DFT results

formula  system  method  remark  harmonic average of the effective mass of holes over crystal directions [m_0]
BiGeSbSe$_{4}$  atomically thin sheet  GLLB-SC  doubtful  0.600